Within transition-state theory on rev-vdW-DF2//r2SCAN+rVV10, the reaction O-H* + Cu(dmap)2 → O-Cu(dmap)* + Hdmap (Cu(dmap)2 = bis(1-dimethylamino-2-propoxo)copper) on amorphous SiO2 with 4.1 OH per nm² (1.45 nm² cell, gas at 10 Pa) (remark: not checked against measurements; one patch of a glass that a learned potential made; the slab has a lower form) is found to have an Arrhenius activation energy of the gaseous product's desorption step, 250 °C of 0.77 eV and a log10 of the desorption rate constant of the gaseous product in s⁻¹ at 250 °C of 11.8.
The reaction Mo(CO)2(NO)* + H2 → Mo(CO)(NO)(H2)* + CO on TiN(111), with a full layer of O in the places of the next N, and H on one O in three, carrying the product of O-H* + Mo(MeCp)(CO)2(NO) → O-Mo(CO)2(NO)* + MeCpH (supercell area 0.93 nm², p<sub>gas</sub> = 10 Pa) was studied in transition-state theory on rev-vdW-DF2//r2SCAN+rVV10 (remark: not checked against measurements), where its Arrhenius activation energy of the gaseous product's desorption step, 250 °C equals 0.11 eV and its log10 of the desorption rate constant of the gaseous product in s⁻¹ at 250 °C equals 12.8.
The reaction [C4H9S]* + Y(MeCp)3 → MeCp* + [C4H9S]Y(MeCp)2 (Y(MeCp)3 = tris(methylcyclopentadienyl)yttrium) at a full inhibitor layer of butanethiol (bound by BuSH + OH* → C4H9S* + H2O; 3.3 per nm²) on amorphous HfO<sub>2</sub> surface bearing 6.7 OH groups per nm² (supercell area 1.19 nm², p<sub>gas</sub> = 10 Pa) was studied in transition-state theory on optB88-vdW//r2SCAN+rVV10 (remark: not checked against measurements; in the adsorbed product the ligand only bridges to the surface; one patch of a glass that a learned potential made; with estimated vibrations), where its Arrhenius activation energy of the gaseous product's desorption step, 250 °C equals 1.69 eV and its log10 of the desorption rate constant of the gaseous product in s⁻¹ at 250 °C equals 5.0.
The reaction C6H5* + H2 → C6H6 + H* at a full inhibitor layer of C6H6 (bound by C6H6 → C6H5* + ½ H2; 2.7 per nm²) on bare W(110) (1.48 nm² cell, gas at 10 Pa) was studied in transition-state theory on r2SCAN+rVV10 (remark: this method missed its lab check on layers' densities and losses), where its Arrhenius activation energy of the gaseous product's desorption step, 250 °C equals 2.50 eV, its log10 of the frequency factor for desorption of the gaseous product in s⁻¹ at 250 °C equals 17.5 and its log10 of the desorption rate constant of the gaseous product in s⁻¹ at 250 °C equals -6.6.
Within transition-state theory on optB88-vdW//r2SCAN+rVV10, the reaction Mo(PhEt)(PhEt·H)* + H2 → MoH(PhEt)* + PhEt·H2 on amorphous TiO<sub>2</sub> with adsorbed O-Mo(PhEt)(PhEt·H)* (OH density 4.1 per nm²) from the addition of bis(ethylbenzene)molybdenum to O-H* with no gas-phase byproduct (supercell area 1.46 nm², p<sub>gas</sub> = 10 Pa) (remark: not checked against measurements; one patch of a glass that a learned potential made; other bonds change too; the precursor's own reaction is doubtful) is found to have an Arrhenius activation energy of the gaseous product's desorption step, 250 °C of 0.80 eV and a log10 of the desorption rate constant of the gaseous product in s⁻¹ at 250 °C of 11.4.
Within transition-state theory on rev-vdW-DF2//r2SCAN+rVV10, the reaction O-H* + Ru(EtCp)2 → O-Ru(EtCp)* + EtCpH (Ru(EtCp)2 = bis(ethylcyclopentadienyl)ruthenium) on hydroxylated wurtzite ZnO(0001), with 5.6 bridging OH per nm² (1.08 nm² cell, gas at 10 Pa) (remark: not checked against measurements; the polar slab has an unscreened field) is found to have an Arrhenius activation energy of the gaseous product's desorption step, 250 °C of 0.80 eV and a log10 of the desorption rate constant of the gaseous product in s⁻¹ at 250 °C of 10.9.
Within transition-state theory on rev-vdW-DF2//r2SCAN+rVV10, the reaction C8H17S* + H2 → OctSH + H* at a full inhibitor layer of 1-octanethiol (bound by OctSH → C8H17S* + ½ H2; 5.7 per nm²) on clean (0001) surface of ruthenium (supercell area 1.57 nm², p<sub>gas</sub> = 10 Pa) (remark: r2SCAN+rVV10 missed its lab check on layers' densities and losses) is found to have an Arrhenius activation energy of the gaseous product's desorption step, 250 °C of 1.99 eV and a log10 of the desorption rate constant of the gaseous product in s⁻¹ at 250 °C of 0.9.
The reaction Ge-H* + Ru(EtCp)2 → Ge-Ru(EtCp)* + EtCpH (Ru(EtCp)2 = bis(ethylcyclopentadienyl)ruthenium) on Si<sub>0.5</sub>Ge<sub>0.5</sub>(100)-(2×1) slab with one H adsorbed on each atom of the surface dimers (supercell area 1.22 nm², p<sub>gas</sub> = 10 Pa) was studied in transition-state theory on rev-vdW-DF2//r2SCAN+rVV10 (remark: not checked against measurements; one random arrangement of the alloy), where its Arrhenius activation energy of the gaseous product's desorption step, 250 °C equals 1.23 eV and its log10 of the desorption rate constant of the gaseous product in s⁻¹ at 250 °C equals 7.8.
The reaction N-H* + Ru(acac)2(CO)2 → N-Ru(acac)(CO)2* + Hacac (Ru(acac)2(CO)2 = bis(acetylacetonato)dicarbonylruthenium) on amorphous Si3N4 with 4.3 NH2 and 4.3 NH per nm² (2.33 nm² cell, gas at 10 Pa) was studied in transition-state theory on rev-vdW-DF2//r2SCAN+rVV10 (remark: not checked against measurements; its edge-sharing tetrahedra may be unusually reactive; one patch of a glass that a learned potential made; the slab has a lower form), where its Arrhenius activation energy of the gaseous product's desorption step, 250 °C equals 0.81 eV and its log10 of the desorption rate constant of the gaseous product in s⁻¹ at 250 °C equals 12.1.
Within transition-state theory on HSE06-D3(BJ)//r2SCAN+rVV10, the reaction Si-H* + Hf(MeCp)2Me(OMe) → Si-Hf(MeCp)2(OMe)* + CH4 (Hf(MeCp)2Me(OMe) = methoxo(methyl)bis(methylcyclopentadienyl)hafnium) on 4H-SiC(0001):H (one Si–H bond per topmost Si) (supercell area 0.98 nm², p<sub>gas</sub> = 10 Pa) (remark: not checked against measurements; on the hexagonally stacked one of this polytype's two terraces) is found to have an Arrhenius activation energy of the gaseous product's desorption step, 250 °C of 0.09 eV and a log10 of the desorption rate constant of the gaseous product in s⁻¹ at 250 °C of 12.8.
Within transition-state theory on r2SCAN+rVV10, the reaction RuEt(CO)2* + H2 → RuH(CO)2* + C2H6 on wurtzite CoO(0001) with 5.7 bridging OH per nm² (a model of cobalt's native oxide), carrying the product of O-H* + RuCpEt(CO)2 → O-RuEt(CO)2* + CpH (supercell area 1.40 nm², p<sub>gas</sub> = 10 Pa) (remark: not checked against measurements) is found to have an Arrhenius activation energy of the gaseous product's desorption step, 250 °C of 0.23 eV, a log10 of the frequency factor for desorption of the gaseous product in s⁻¹ at 250 °C of 13.8 and a log10 of the desorption rate constant of the gaseous product in s⁻¹ at 250 °C of 11.6.
Within transition-state theory on r2SCAN+rVV10, the reaction Ru(tmm)(CO)3 → Ru(tmm)(CO)2* + CO (Ru(tmm)(CO)3 = tricarbonyl(trimethylenemethane)ruthenium) on Si(100)-(2×1):Cl with one Cl per dimer atom (supercell area 1.18 nm², p<sub>gas</sub> = 10 Pa) (remark: not checked against measurements) is found to have an Arrhenius activation energy of the gaseous product's desorption step, 250 °C of 0.05 eV, a log10 of the frequency factor for desorption of the gaseous product in s⁻¹ at 250 °C of 13.3 and a log10 of the desorption rate constant of the gaseous product in s⁻¹ at 250 °C of 12.8.